With r²SCAN, we obtain for Ca5Ge2P in Pbam a states at the Fermi level per eV per atom of its element (Ca 3d) of 0.072, a states at the Fermi level per eV per atom of its element (Ge 4s) of 0.006, a states at the Fermi level per eV per atom of its element (Ge 4p) of 0.33 and a states at the Fermi level per eV per atom of its element (P 3p) of 0.011. Calculations on SrPdAu$_4$ in No. 187 with r²SCAN yield an elastic constant (C11) of 151 GPa, an elastic constant (C12) of 80.0 GPa, an elastic constant (C13) of 84.0 GPa, an elastic constant (C33) of 202 GPa and an elastic constant (C44) of 33.9 GPa. With r²SCAN, we obtain for GdFe$_2$B$_2$ in No. 139 an energy of formation of -0.30 eV/atom. With r²SCAN+rVV10, we obtain for FeC$_6$N$_2$H$_4$Br$_2$ in No. 26 a mean spins with what they induce (Fe) of 4 μB. Calculations on Nb$_{12}$Pt$_3$In in No. 47 with r²SCAN yield an energy of formation of -0.36 eV/atom. With r²SCAN, we obtain for LaPu$_2$N$_4$ in No. 36 a magnetisation of 0.76 T. With r²SCAN, we obtain for LaMg$_4$Zn$_2$ in No. 65 an energy of formation of -0.20 eV/atom. With r²SCAN, we obtain for TiNi$_4$P$_2$ in No. 136 a mean Bader basin volume (Ti) of 10.1 Å³, a mean Bader basin volume (Ni) of 10.5 Å³ and a mean Bader basin volume (P) of 14.3 Å³.